Calculated properties

ωB97M-V/SMD//B3LYP-D4 gives the aqueous oxidation of the Ge-Ge bond of GeH2-Ge on an edge of a ten-atom cage cut from germanium and capped with H, as on a (100) face (a cluster model of germanium) by H2O2 (oxidation by a one-step mechanism, 1 mol dm⁻³ etchant, 3 explicit water molecules added) (remark: this method missed its lab check; the change with temperature is unreliable; B3LYP-D4 and ωB97M-V disagree, so the saddle may be misplaced; probably too high, as this functional overestimates saddles with a long O-O bond; ωB97M-V's barriers for Ge and SiGe are far above those from measured etch rates) a maximum Gibbs energy rise from the reactants or any minimum to a later transition state at 80 °C of 183.0 kJ mol⁻¹ and a common logarithm of the transition-state theory (TST) rate per bond per second in 1 molar etchant at 80 °C of -14.2.

ωB97M-V/SMD//B3LYP-D4 predicts that the aqueous cleavage of the Ga-O bond of Ga(OH)2(H2O)-OZn(OH)(H2O)2 (a cluster model of an oxide of In, Ga, Zn or Sn, such as IGZO or ITO) by HF with H3O⁺ (3 further explicit waters, etchant at 1 mol/L, its parts already together, a path on which the metal first binds the new group) (remark: this method missed its lab check; the change with temperature is unreliable; the metal has fewer neighbors than in many solids, so may react far more easily than its film; the metal may hold too few waters; ωB97M-V's barriers on metals are below measured ones; forms with a further bridge, which can be much lower, were left out) has a maximum Gibbs energy rise from the reactants or any minimum to a later transition state at 80 °C of 55.4 kJ mol⁻¹ and a log10 of the pseudo-first-order Eyring rate constant per bond in s⁻¹ at 80 °C and 1 mol/L preassociated etchant of 4.7.

ωB97M-V/SMD//B3LYP-D4 gives the aqueous oxidation of the Si-H bond of Si(SiH3)2F-H (a cluster model of silicon) by H2O2 with F⁻ (3 further explicit waters, etchant at 1 mol/L, its parts already together, multistep oxidation) (remark: this method missed its lab check; the change with temperature is unreliable) a Gibbs energy of activation at 80 °C taken as the largest increase from the reactants or any preceding minimum on or off the reaction path of 89.2 kJ mol⁻¹ and a log10 of the pseudo-first-order Eyring rate constant per bond in s⁻¹ at 80 °C and 1 mol/L preassociated etchant of -0.3.

ωB97M-V/SMD//B3LYP-D4 gives the aqueous cleavage of the Ta-O bond of TaO(OH)2-OTaO(OH)2 (a cluster model of Ta2O5) by HO2⁻ (keeping its O-O bond) (3 further explicit waters, etchant at 1 mol/L, a path on which the metal first binds the new group) (remark: this method missed its lab check; the change with temperature is unreliable; the metal has fewer neighbors than in many solids, so may react far more easily than its film; the metal may hold too few waters; ωB97M-V's barriers on metals are below measured ones; forms with a further bridge, which can be much lower, were left out) a maximum Gibbs energy rise from the reactants or any minimum to a later transition state at 80 °C of 70.6 kJ mol⁻¹ and a common logarithm of the transition-state theory (TST) rate per bond per second in 1 molar etchant at 80 °C of 2.4.

ωB97M-V/SMD//B3LYP-D4 predicts that In–N bond cleavage in In(OH)2(H2O)-NHIn(OH)2(H2O) (a cluster model of InN) by HF together with H3O⁺ in aqueous solution (with 3 extra waters treated explicitly, 1 mol L⁻¹ preassembled etchant, metal first coordinates the incoming group) (remark: this method missed its lab check; the change with temperature is unreliable; the metal has fewer neighbors than in many solids, so may react far more easily than its film; the metal may hold too few waters; ωB97M-V's barriers on metals are below measured ones; forms with a further bridge, which can be much lower, were left out) has a maximum Gibbs energy rise from the reactants or any minimum to a later transition state at 80 °C of 81.0 kJ mol⁻¹ and a log10 of the pseudo-first-order Eyring rate constant per bond in s⁻¹ at 80 °C and 1 mol/L preassociated etchant of 0.9.

ωB97M-V/SMD//B3LYP-D4 predicts that the aqueous cleavage of the Ge-Ge bond of GeH(GeH3)2-GeH3 (a cluster model of germanium) by water (helped by H3PO4) (3 further explicit waters, etchant at 1 mol/L, direct path with no adduct) (remark: this method missed its lab check; the change with temperature is unreliable; rough, as its top isn't a saddle; ωB97M-V's barriers for Ge and SiGe are far above those from measured etch rates) has a maximum Gibbs energy rise from the reactants or any minimum to a later transition state at 80 °C of 191.2 kJ mol⁻¹, a common logarithm of the transition-state theory (TST) rate per bond per second in 1 molar etchant at 80 °C of -15.4, a maximum Gibbs energy rise from the reactants or any minimum to a later transition state at 160 °C of 205.6 kJ mol⁻¹ and a common logarithm of the transition-state theory (TST) rate per bond per second in 1 molar etchant at 160 °C of -11.8.

ωB97M-V/SMD//B3LYP-D4 gives HF2⁻ attack on a SiF3-OSiF3 cluster representing SiO2 with Si–O bond rupture in aqueous medium (3 added explicit waters, c(etchant) = 1 mol/L, along the associative path) (remark: this method missed its lab check; the change with temperature is unreliable; rough, as its top isn't a saddle) a maximum Gibbs energy rise from the reactants or any minimum to a later transition state at 80 °C of 31.1 kJ mol⁻¹ and a common logarithm of the transition-state theory (TST) rate per bond per second in 1 molar etchant at 80 °C of 8.3.

ωB97M-V/SMD//B3LYP-D4 predicts that the oxidation of the Si–Ge bond in SiH(GeH3)(OH)-GeH3 (a cluster model of SiGe) by aqueous H2O2 in the presence of HCl (stepwise oxidation by 1 molar preassociated etchant with 3 added explicit waters) (remark: this method missed its lab check; the change with temperature is unreliable; ωB97M-V's barriers for Ge and SiGe are far above those from measured etch rates) has a maximum Gibbs energy rise from the reactants or any minimum to a later transition state at 80 °C of 103.9 kJ mol⁻¹ and a log10 of the pseudo-first-order Eyring rate constant per bond in s⁻¹ at 80 °C and 1 mol/L preassociated etchant of -2.5.

ωB97M-V/SMD//B3LYP-D4 gives the reaction of H3PO4 with Si(OH)F2–OSiH3 (model compound for SiO2) that cleaves the Si–O linkage in aqueous solution (+1 explicit H2O, [etchant] = 1 M, associative route) (remark: this method missed its lab check; the change with temperature is unreliable) a maximum Gibbs energy rise from the reactants or any minimum to a later transition state at 80 °C of 63.1 kJ mol⁻¹, a common logarithm of the transition-state theory (TST) rate per bond per second in 1 molar etchant at 80 °C of 3.5, a maximum Gibbs energy rise from the reactants or any minimum to a later transition state at 160 °C of 78.2 kJ mol⁻¹ and a common logarithm of the transition-state theory (TST) rate per bond per second in 1 molar etchant at 160 °C of 3.5.

ωB97M-V/SMD//B3LYP-D4 predicts that the aqueous cleavage of the Si-O bond of SiH(CH3)2-OSiH3 (a cluster model of a silylated oxide or low-k film) by acid hydrolysis with H3O⁺ (3 added explicit waters, c(etchant) = 1 mol/L, along the associative path) (remark: this method missed its lab check; the change with temperature is unreliable; probably too high, as the hydronium must stay beside the bond) has a maximum Gibbs energy rise from the reactants or any minimum to a later transition state at 80 °C of 94.4 kJ mol⁻¹, a common logarithm of the transition-state theory (TST) rate per bond per second in 1 molar etchant at 80 °C of -1.1, a maximum Gibbs energy rise from the reactants or any minimum to a later transition state at 160 °C of 108.9 kJ mol⁻¹ and a common logarithm of the transition-state theory (TST) rate per bond per second in 1 molar etchant at 160 °C of -0.2.

ωB97M-V/SMD//B3LYP-D4 gives H3PO4-assisted hydrolysis of the Si–N bond in the silicon nitride cluster model Si(OH)3-NH2 in aqueous solution (3 added explicit waters, c(etchant) = 1 mol/L, along the associative path) (remark: this method missed its lab check; the change with temperature is unreliable; another of the molecules may react from a side branch more easily; ωB97M-V's Si-N barriers are far below those from measured etch rates) a maximum Gibbs energy rise from the reactants or any minimum to a later transition state at 80 °C of 32.9 kJ mol⁻¹, a common logarithm of the transition-state theory (TST) rate per bond per second in 1 molar etchant at 80 °C of 8.0 and a maximum Gibbs energy rise from the reactants or any minimum to a later transition state at 160 °C of 50.2 kJ mol⁻¹.

ωB97M-V/SMD//B3LYP-D4 predicts that Si-H bond oxidation by HO2⁻ in water (Si cluster model Si(SiH3)3-H) (no additional explicit water molecules, 1 M etchant, stepwise oxidation) (remark: this method missed its lab check; the change with temperature is unreliable; B3LYP-D4 and ωB97M-V disagree, so the saddle may be misplaced; probably too high, as this functional overestimates saddles with a long O-O bond; with so few waters the barrier may be far off) has a maximum Gibbs energy rise from the reactants or any minimum to a later transition state at 80 °C of 75.8 kJ mol⁻¹ and a common logarithm of the transition-state theory (TST) rate per bond per second in 1 molar etchant at 80 °C of 1.7.